Computed values

Formula & System & Theory & Remark & Log10 of the rate constant of the reaction from the adsorbed state in s⁻¹ (250 °C) \\
\hline
amorphous SiO2 with 4.1 OH per nm² & reaction O-H* + Ru(dmbd)(CO)3 → O-Ru(CO)3(dmbd·H)* (Ru(dmbd)(CO)3 = tricarbonyl(2,3-dimethylbutadiene)ruthenium) at a full inhibitor layer of acetic acid (bound by AcOH + OH* → C2H3O2* + H2O; 3.4 per nm²), 1.45 nm² cell, gas at 10 Pa & transition-state theory on rev-vdW-DF2//r2SCAN+rVV10 & not checked against measurements; one patch of a glass that a learned potential made; the slab has a lower form; with estimated vibrations & -12.3 \\
NH$_2$/NH-terminated amorphous Si$_3$N$_4$ (4.3 NH$_2$/nm², 4.3 NH/nm²) & reaction [C4H10N]H* + Hf(NMe2)4 → [C4H10N]Hf(NMe2)3* + HNMe2 (Hf(NMe2)4 = tetrakis(dimethylamido)hafnium) at a full inhibitor layer of butylamine (bound by BuNH2 → C4H11N*; 1.7 per nm²), less one molecule per cell,, supercell area 1.16 nm², p$_{gas}$ = 10 Pa & transition-state theory on optB88-vdW//r2SCAN+rVV10 & not checked against measurements; its edge-sharing tetrahedra may be unusually reactive; one patch of a glass that a learned potential made; the slab has a lower form; with estimated vibrations & 5.4 \\
amorphous HfO2 with 6.7 OH per nm² & reaction [I]* + HfCp(NMe2)3 → NMe2* + [I]Hf(C5H5)(NMe2)2 (HfCp(NMe2)3 = (cyclopentadienyl)tris(dimethylamido)hafnium) at a full inhibitor layer of iodoethane (bound by EtI → C2H5* + I*; 1.7 per nm²), less one molecule per cell,, 1.19 nm² cell, gas at 10 Pa & transition-state theory on HSE06-D3(BJ)//r2SCAN+rVV10 & not checked against measurements; one patch of a glass that a learned potential made; with estimated vibrations & -5.9 \\